DFT results

Au1 F6 Na1 (space group R-3)
functional: vdW-DF-C09
remark: doubtful
me*: 2.69 m_0

Cu2 Mg1 Se4 Si1 (space group Pmn21), +2.4% uniaxial strain along [010]
functional: HSE06
theoretical minimum direct energy gap: 2.077 eV

MgYIr2In2 (space group P-3m1)
functional: mTASK
mean density of states in a window of roughly ±0.2 eV centred on EF: 0.340 states/eV per atom

Ge4 Mo1 Ti1 (space group C2/m)
functional: HSE06
theoretical VBM–CBM gap: 0.00 eV